compound  case  functional  remark  result
amorphous Si3N4 with 4.3 NH2 and 4.3 NH per 100 Å² of surface  reaction NH2* + iPrOH → OiPr* + NH3 (iPrOH = isopropanol), in-plane cell area 1.16 nm², pressure of the gas 10 Pa  transition-state theory on HSE06-D3(BJ)//r²SCAN+rVV10  r2SCAN+rVV10 missed its lab check on sticking probabilities; its edge-sharing tetrahedra may be unusually reactive; one patch of a glass that a learned potential made; the slab has a lower form; with estimated vibrations  log10 of the net rate per site in s⁻¹, ignoring competing reactions (150 °C) -9.4; log10 of the net rate per site in s⁻¹, ignoring competing reactions (250 °C) -7.8; log10 of the net rate per site in s⁻¹, ignoring competing reactions (350 °C) -6.7; log10 of the net rate per site in s⁻¹, ignoring competing reactions (450 °C) -5.8
amorphous SiO2 with 4.1 OH per nm²  reaction O-[C4H12NSi]* + Zr(NMe2)4 → O-Zr(NMe2)3* + [C4H12NSi]NMe2 (Zr(NMe2)4 = tetrakis(dimethylamido)zirconium) at a full inhibitor layer of bis(dimethylamino)dimethylsilane (bound by SiMe2(NMe2)2 + H* → SiC4H12N* + C2H7N; 2.1 per nm²), 1.45 nm² cell, gas at 10 Pa  transition-state theory on r²SCAN+rVV10  not checked against measurements; an unconfirmed saddle; one patch of a glass that a learned potential made; the slab has a lower form; with estimated vibrations  log10 of the net rate per site in s⁻¹, ignoring competing reactions (150 °C) -20.1; log10 of the net rate per site in s⁻¹, ignoring competing reactions (250 °C) -17.2; log10 of the net rate per site in s⁻¹, ignoring competing reactions (350 °C) -15.3
bare ruthenium(0001)  reaction Al(iBu)3 → AlC4H9* + C4H9* + C4H9* (in which further bonds part too; Al(iBu)3 = triisobutylaluminium), in-plane cell area 1.57 nm², pressure of the gas 10 Pa  transition-state theory on r²SCAN+rVV10  this method missed its lab check on sticking probabilities; an upper limit; no saddle was found; other bonds change too  log10 of the net rate per site in s⁻¹, ignoring competing reactions (150 °C) 4.3; log10 of the net rate per site in s⁻¹, ignoring competing reactions (250 °C) 4.2; log10 of the net rate per site in s⁻¹, ignoring competing reactions (350 °C) 4.2; log10 of the net rate per site in s⁻¹, ignoring competing reactions (450 °C) 4.1
amorphous HfO2 with 6.7 OH/nm²  reaction O-H* + HfCp(NMe2)3 → O-Hf(C5H5)(NMe2)2* + HNMe2 (HfCp(NMe2)3 = (cyclopentadienyl)tris(dimethylamido)hafnium) at a full inhibitor layer of butylphosphonic acid (bound by BuPO3H2 + OH* → PC4H10O3* + H2O; 3.3 per nm²), in-plane cell area 1.19 nm², pressure of the gas 10 Pa  transition-state theory on r²SCAN+rVV10  not checked against measurements; from a constrained structure, not a true saddle; one patch of a glass that a learned potential made; the final products' energy is unknown; with estimated vibrations  log10 of the net rate per site in s⁻¹, ignoring competing reactions (150 °C) -54.4; log10 of the net rate per site in s⁻¹, ignoring competing reactions (250 °C) -45.4; log10 of the net rate per site in s⁻¹, ignoring competing reactions (350 °C) -39.2
amorphous Al2O3 with 7.2 OH per nm²  reaction O-H* + AlMe3 → O-AlMe2* + CH4 (AlMe3 = trimethylaluminium) at a full inhibitor layer of acetic acid (bound by AcOH + OH* → C2H3O2* + H2O; 5.4 per nm²), less one molecule per cell,, 1.11 nm² cell, gas at 10 Pa  transition-state theory on HSE06-D3(BJ)//r²SCAN+rVV10  not checked against measurements; an unconfirmed saddle; one patch of a glass that a learned potential made; the reference layer relaxed to a lower form; the slab has a lower form; with estimated vibrations  log10 of the net rate per site in s⁻¹, ignoring competing reactions (150 °C) 0.3; log10 of the net rate per site in s⁻¹, ignoring competing reactions (250 °C) 1.7; log10 of the net rate per site in s⁻¹, ignoring competing reactions (350 °C) 1.1
AlN(0001), with NH2 on three in four of the top Al atoms and NH3 on the rest, carrying the product of N-H* + MoOCl4 → N-MoOCl3* + HCl  reaction MoOCl3* + H2 → MoHOCl2* + HCl, 1.00 nm² cell, gas at 10 Pa  transition-state theory on r²SCAN+rVV10  not checked against measurements; the polar slab has an unscreened field; the precursor's own reaction is doubtful; the reference surface relaxed to a lower form  log10 of the net rate per site in s⁻¹, ignoring competing reactions (150 °C) -11.0; log10 of the net rate per site in s⁻¹, ignoring competing reactions (250 °C) -7.8; log10 of the net rate per site in s⁻¹, ignoring competing reactions (350 °C) -5.7; log10 of the net rate per site in s⁻¹, ignoring competing reactions (450 °C) -4.3
bare W(110)  reaction MoCp2H2 → C10H11Mo* + H* (by C-H scission; MoCp2H2 = bis(cyclopentadienyl)dihydridomolybdenum) at a full inhibitor layer of bis(dimethylamino)dimethylsilane (bound by SiMe2(NMe2)2 → SiC4H12N* + C2H6N*; 1.3 per nm²), 1.48 nm² cell, gas at 10 Pa  transition-state theory on rev-vdW-DF2//r²SCAN+rVV10  not checked against measurements; an unconfirmed saddle; assumes that the H is carried off; other bonds change too; the inhibitors move aside, over an unknown barrier; the top may be a constrained point on the way into the layer; with estimated vibrations  log10 of the net rate per site in s⁻¹, ignoring competing reactions (150 °C) -6.3; log10 of the net rate per site in s⁻¹, ignoring competing reactions (250 °C) -5.3; log10 of the net rate per site in s⁻¹, ignoring competing reactions (350 °C) -4.6
clean C54-TiSi2(001) surface  reaction MoO2Cl2 → MoO2Cl* + Cl* at a full inhibitor layer of 3-hexyne (bound by hexyne → C6H9* + H*; 2.6 per nm²), less one molecule per cell,, in-plane cell area 1.57 nm², pressure of the gas 10 Pa  transition-state theory on optB88-vdW//r²SCAN+rVV10  not checked against measurements; its electronic state is in doubt; the product can fall back, so it assumes a further step that takes 1 s; the slab has a lower form; with estimated vibrations  log10 of the net rate per site in s⁻¹, ignoring competing reactions (250 °C) -9.2; log10 of the net rate per site in s⁻¹, ignoring competing reactions (400 °C) -7.2; log10 of the net rate per site in s⁻¹, ignoring competing reactions (550 °C) -5.9
bare molybdenum(110)  reaction [C4H7O]* + Ru(tmm)(CO)3 → [C4H7O]Ru(tmm)(CO)2* + CO (Ru(tmm)(CO)3 = tricarbonyl(trimethylenemethane)ruthenium) at a full inhibitor layer of butanal (bound by butanal → C4H7O* + ½ H2; 5.9 per nm²), less one molecule per cell,, in-plane cell area 1.54 nm², pressure of the gas 10 Pa  transition-state theory on optB88-vdW//r²SCAN+rVV10  not checked against measurements; from a constrained structure, not a true saddle; the final products' energy is unknown; with estimated vibrations  log10 of the net rate per site in s⁻¹, ignoring competing reactions (150 °C) -27.3; log10 of the net rate per site in s⁻¹, ignoring competing reactions (250 °C) -22.7; log10 of the net rate per site in s⁻¹, ignoring competing reactions (350 °C) -19.5